Simulation summary

At the DFT-LDA level, SrHOBr [P6$_{3}$mc] shows a mean electronic relative permittivity of 3.104, a long-wavelength refractive index (mean over directions) of 1.762 and a birefringence (extraordinary less ordinary index) of -0.011.